{"compound": "SnGe3", "space_group": "R-3m", "method": "AM05", "DOS within ~0.2 eV of EF [states/eV per atom]": 0.055}
{"compound": "PdCuAl2", "space_group": "Fm-3m", "method": "HISS", "DOS within ~0.2 eV of EF [states/eV per atom]": 0.160, "average Fermi velocity [10⁵ m/s]": 15.30}
{"compound": "HfTaB4", "space_group": "P6/mmm", "method": "TPSS", "DOS within ~0.2 eV of EF [states/eV per atom]": 0.216}
{"compound": "Cu3Au-type Ni3Sn", "system": "+1.5% (001) biaxial strain", "method": "HSE", "DOS within ~0.2 eV of EF [states/eV per atom]": 0.409, "average Fermi velocity [10⁵ m/s]": 2.350, "E_strained − E_unstrained [meV/atom]": 4.273, "average in-plane normal stress (+ tensile, − compressive) [GPa]": 3.544}
{"compound": "alpha-ThSi2-type LaSi2", "method": "GGA-PBEsol", "DOS within ~0.2 eV of EF [states/eV per atom]": 0.545, "direction-averaged Drude plasma frequency [eV]": 5.291, "basal-plane Drude plasma energy ħω_p [eV]": 5.275, "Drude ħω_p (c-axis component) [eV]": 5.324, "orientationally averaged ρλ figure of merit [10⁻¹⁶ Ω m²]": 12.09, "(ρλ)_ab [10⁻¹⁶ Ω m²]": 12.34}
{"compound": "PdMn7", "space_group": "Fm-3m", "system": "-3% (001) biaxial strain", "method": "HSE", "DOS within ~0.2 eV of EF [states/eV per atom]": 0.393, "spin polarization ratio near the Fermi energy [%]": 45.56, "highest spin moment of any atom [μ_B]": 3.537}
{"compound": "V2Ni", "space_group": "Fmmm", "method": "HSE", "DOS within ~0.2 eV of EF [states/eV per atom]": 0.680, "average Fermi velocity [10⁵ m/s]": 4.513}
{"compound": "LuCo2Ge2", "space_group": "I4/mmm", "method": "HSE", "DOS within ~0.2 eV of EF [states/eV per atom]": 0.223}
{"compound": "NbCoPtSi2", "space_group": "I-4m2", "method": "HSE12", "remark": "doubtful: the cells may be in different spin or electronic states, so their differences needn't come from the stated change", "DOS within ~0.2 eV of EF [states/eV per atom]": 0.156}
{"compound": "Ti3InSi2", "space_group": "P4/mmm", "system": "lattice fixed to that of Ti3InAl2", "method": "HSE", "DOS within ~0.2 eV of EF [states/eV per atom]": 0.407}
{"compound": "BaCaCd2Ag2", "space_group": "P-3m1", "method": "mBEEF", "DOS within ~0.2 eV of EF [states/eV per atom]": 0.625}
{"compound": "MgTi2Pd3", "space_group": "P4/mmm", "system": "lattice fixed to that of MgSc2Pd3", "method": "GGA-PBEsol", "DOS within ~0.2 eV of EF [states/eV per atom]": 1.183, "spin polarization ratio near the Fermi energy [%]": 16.41, "highest spin moment of any atom [μ_B]": 0.320, "direction-averaged Drude plasma frequency [eV]": 4.186, "basal-plane Drude plasma energy ħω_p [eV]": 4.165, "Drude ħω_p (c-axis component) [eV]": 4.229}